Computed values

Within r²SCAN+rVV10, PbHgCl₄ (space group C2/c) is found to have a hole effective mass at 8° from the c axis of 0.80 m₀, a b-axis hole effective mass of 1.8 m₀ and a valence-band hole effective mass at an angle of 8° to the reciprocal axis a* of 2.8 m₀.

K₂TiI₄Cl₂ (space group C2/m) was studied in r²SCAN+rVV10, where its b-axis hole effective mass equals 0.53 m₀, its c-axis hole effective mass equals 0.68 m₀ and its mh* (⊥ bc plane) equals 7.2 m₀.

K2MgNiF6 (space group P4/mmm) was studied in r²SCAN+U, where its hole effective mass in the ab plane equals 12 m₀.

Within r²SCAN+rVV10, Na₂HgSe₂ (space group I4/mmm) is found to have a hole effective mass in the ab plane of 0.87 m₀ and a c-axis hole effective mass of 1.5 m₀.

Within r²SCAN, Na₂Ag₂CdCl₆ (space group C2/m) is found to have a valence-band hole effective mass at an angle of 6° to the reciprocal axis c* of 2.0 m₀, a b-axis hole effective mass of 3.2 m₀ and a hole band mass in a direction inclined at 6° to [100] of 6.2 m₀.

Within r²SCAN+rVV10, C₁₈H₂₂CuN₄O₆ (space group P1̄) is found to have a valence-band hole effective mass at an angle of 18° to the reciprocal axis c* of 40 m₀.

Tl₃LaTb₂Se₆ (space group C2/m) was studied in r²SCAN+rVV10, where its hole effective mass mh* normal to the (001) plane equals 0.19 m₀, its b-axis hole effective mass equals 0.45 m₀ and its mh* along a equals 0.45 m₀.

Within r²SCAN+rVV10, C₂₄H₂₂K₂O₁₂P₄ (space group P1̄) is found to have a mh* at 5° from [11̄0] of 7.2 m₀.

Within r²SCAN, Na₂PtS₃ (space group C2/m) is found to have a hole band mass in a direction inclined at 14° to [100] of 4.1 m₀, a valence-band hole effective mass at an angle of 14° to the reciprocal axis c* of 5.2 m₀ and a b-axis hole effective mass of 5.3 m₀.

Within r²SCAN, Li₄NpS₅ (space group I4/m) is found to have a hole effective mass in the ab plane of 2.9 m₀ and a c-axis hole effective mass of 1.6 m₀.

Within r²SCAN+U, CrCmO3 (space group Pnma) is found to have a c-axis hole effective mass of 5.4 m₀, a mh* along a of 7.3 m₀ and a b-axis hole effective mass of 7.4 m₀.

Within r²SCAN+rVV10, K2AtBr5 (space group P-1) is found to have a valence-band hole effective mass at an angle of 24° to the reciprocal axis a* of 0.46 m₀, a mh* at 15° from [011̄] of 3.8 m₀ and a mh* at 17° from [11̄1̄] of 48 m₀.

Within r²SCAN, NaLa3GeS7 (space group P63) is found to have a hole effective mass in the ab plane of 1.8 m₀ and a c-axis hole effective mass of 0.78 m₀.

YFeO₄ (space group I4₁/amd) was studied in r²SCAN+U, where its hole effective mass in the ab plane equals 1.8 m₀ and its c-axis hole effective mass equals 0.58 m₀.

Within r²SCAN+rVV10, Na₂SrAg₂Sb₂ (space group R3̄m) is found to have a hole effective mass in the ab plane of 0.14 m₀ and a c-axis hole effective mass of 8.1 m₀.

Y₂Br₃ (space group C2/m) was studied in r²SCAN+rVV10, where its b-axis hole effective mass equals 3.6 m₀, its hole band mass in a direction inclined at 2° to [100] equals 4.3 m₀ and its valence-band hole effective mass at an angle of 2° to the reciprocal axis c* equals 42 m₀.

Within r²SCAN+rVV10, Na₃TlCl₆ (space group C2) is found to have a mh* at 3° from [101] of 1.4 m₀, a b-axis hole effective mass of 5.1 m₀ and a mh* at 2° from [101̄] of 8.4 m₀.

Within r²SCAN+U, CoAsO4 (space group Imma) is found to have a mh* along a of 2.2 m₀, a b-axis hole effective mass of 8.9 m₀ and a c-axis hole effective mass of 12 m₀.

Within r²SCAN+rVV10, CsAg₂SbSe₄ (space group I222) is found to have a b-axis hole effective mass of 0.37 m₀, a mh* along a of 0.56 m₀ and a c-axis hole effective mass of 0.62 m₀.

Within r²SCAN, GdY₃O₆ (space group C2) is found to have a mh* (⊥ bc plane) of 4.5 m₀, a b-axis hole effective mass of 5.8 m₀ and a c-axis hole effective mass of 9.6 m₀.

Within r²SCAN, SrHgCd₂F₈ (space group Pmmm) is found to have a b-axis hole effective mass of 2.0 m₀, a mh* along a of 6.8 m₀ and a c-axis hole effective mass of 27 m₀.

Within r²SCAN+rVV10, C4H8BF4LiO (space group P21/c) is found to have a b-axis hole effective mass of 13 m₀ and a c-axis hole effective mass of 17 m₀.

Within r²SCAN+U+rVV10, TlCdVBr₆ (space group C2) is found to have a mh* at 20° from [101] of 1.2 m₀, a mh* at 20° from [101̄] of 2.7 m₀ and a b-axis hole effective mass of 3.7 m₀.

Within r²SCAN+rVV10, C₁₅H₂₁NO₂ (space group P1̄) is found to have a hole effective mass at 12° from the c axis of 14 m₀, a hole effective mass mh* at 20° from the b* axis of 22 m₀ and a hole band mass in a direction inclined at 21° to [100] of 38 m₀.